{"compound": "tetragonal PTO", "space_group": "P4mm", "system": "Zr replacing Pb", "method": "r2SCAN with HSE06 band edges", "remark": "such peaks were too low in GaN", "photoluminescence peak energy for radiative recombination of a valence-band hole with the defect in charge state +1 [eV]": 2.14}
{"compound": "gaseous Htfac", "system": "name: trifluoroacetylacetone (enol)", "method": "ωB97M-V//ωB97X-D3(BJ)", "vertical ionisation energy (VIE) [eV]": 9.94, "adiabatic electron affinity (EA_a) [eV]": 0.78}
{"compound": "IGZO (InGaZnO4)", "space_group": "P2/m", "system": "Sn–vacancy complex (Sn(In)–v(Ga)), Ga and Zn ordered in rows, charge -2, on the In site with 6 O at 2.17 to 2.23 Å, atom: O with 1 Ga at 1.81 Å and 2 Zn at 1.89 to 2.00 Å, 2.2 Å from the defect", "method": "r2SCAN ΔSCF", "remark": "such values missed their lab check", "ΔE_B(O 1s) relative to the same site in the perfect lattice [eV]": -1.82, "O 1s XPS chemical shift vs. the mean of all oxygen sites in the defect-free crystal [eV]": -1.55, "initial-state contribution to the O 1s core-level shift relative to the same site in the perfect crystal [eV]": -1.84, "core-hole screening component of the oxygen 1s XPS chemical shift vs. the same crystallographic site in the defect-free crystal [eV]": 0.02}
{"compound": "Ge-alloyed polar Pca2₁ ZrO2 with Ge on 6.25% of cation sites", "system": "(001) film with ε_xx = ε_yy = -1% in the film plane, one Zr30Ge2O64 SQS supercell, homogeneous reversal, former spacer layers carrying the polarization afterwards and former polar layers acting as spacers", "method": "HSE06 on r2SCAN+rVV10 geometries", "remark": "not checked against measurements", "activation barrier for ferroelectric switching [meV per formula unit]": 17.8}
{"compound": "OH⁻-mediated Si–O bond scission in [Si(OH)3–OB(OH)3]⁻ (borosilicate glass cluster model) in water", "system": "associative pathway, 3 additional explicit waters, etchant concentration 1 mol/L", "method": "ωB97M-V/SMD//B3LYP-D4", "remark": "this method missed its lab check; continuum solvation is poor at so high a charge", "ΔE_elec of the reactant complex vs. separated reactants [kJ/mol]": -75.4, "electronic energy of the first transition state (Si-O bond formation) relative to the separated reactants [kJ/mol]": -28.5, "electronic energy of INT (adduct) relative to infinitely separated reactants [kJ/mol]": -51.1, "electronic energy of TS2 (Si-O bond cleavage and H transfer) relative to the separated reactants [kJ/mol]": -22.4, "electronic energy of the product complex relative to the isolated reactants [kJ/mol]": -76.9}
{"compound": "gaseous InH3(SMe2)", "system": "name: (dimethyl sulfide)trihydridoindium", "method": "ωB97X-D3(BJ)", "largest ∠H–In–S [deg]": 99}
{"compound": "hafnium orthosilicate (HfSiO4)", "space_group": "I41/amd", "system": "P replacing Si, total spin moment of 1 μB in the 0 charge state and 0 μB in the -1 charge state", "method": "HISS", "remark": "one charge is never the lowest (negative U); it has rearranged away from the named sites; this method missed its lab check", "charge-state transition level (0/−) referenced to the VBM [eV]": 5.55, "charge-state transition level (0/−) under the CBM [eV]": 2.66}
{"compound": "a-Al2O3 (7.2 OH/nm²)", "system": "reacted ZnEt2 (split into C2H5Zn (on O) and C2H5 (on Al)), coverage = 0.45/nm2", "method": "r2SCAN on r2SCAN+rVV10 geometries", "remark": "one small patch, and a learned potential made the glass; the surface is metastable, as it has a lower form; other products may be lower", "ΔE_vac (adsorbate-covered minus adsorbate-free surface) [eV]": 0.05}
{"compound": "bare Ru(0001)", "system": "tricarbonyl(trimethylenemethane)ruthenium adsorbed on a full inhibitor layer of isopropanol (bound by iPrOH → C3H7O* + ½ H2; 3.8 per nm²), less one molecule per cell,, 1.57 nm² cell", "method": "r2SCAN+rVV10", "remark": "not checked against measurements; the inhibitors move aside, over an unknown barrier", "ΔE_ads for the molecularly adsorbed state (negative = stable) [eV]": -3.17}
{"compound": "Sn3Sr", "space_group": "R-3m", "system": "structure optimized with r2SCAN", "method": "r2SCAN + Boltzmann transport with a constant relaxation time", "remark": "this method missed its lab check on Hall coefficients for a constant mean free path", "low-field ordinary Hall constant at 295 K for a field applied along the a direction (positive if hole-like) [×10⁻¹⁰ m³/C]": 7.75, "ordinary part of the weak-field Hall coefficient at 295 K for H//c (R_H < 0 if electron-like) [×10⁻¹⁰ m³/C]": 6.32, "ordinary R_H at 295 K (low-field limit, directional average, negative if electron-like) [×10⁻¹⁰ m³/C]": 7.28}
{"compound": "one In atom on free-standing graphene with a six-atom hole (one ring) whose 6 rim atoms each carry one F", "method": "r2SCAN+rVV10", "remark": "this method missed its lab check; a lower state that displaces an atom of the sheet isn't counted", "binding strength at the deepest site, measured from the isolated atom (positive if bound) [eV]": 1.03, "relative energy of the deepest site (zero: In atom in its bulk) [eV]": 1.62, "energy relative to an adatom on the pristine sheet at its deepest site [eV]": -0.09}
{"compound": "wet-etch step in which aqueous HF2⁻ cleaves Si(OH)3-Cl at the Si-Cl bond", "system": "associative pathway, 3 additional explicit waters, etchant concentration 1 mol/L", "method": "ωB97M-V/SMD//B3LYP-D4", "remark": "this method missed its lab check; the change with temperature is unreliable", "free energy of activation ΔG_act (80 °C, max. rise from reactants or any prior minimum) [kJ/mol]": 35.9, "log10 of the Eyring rate constant per bond (s⁻¹) at 80 °C and 1 M etchant": 7.6}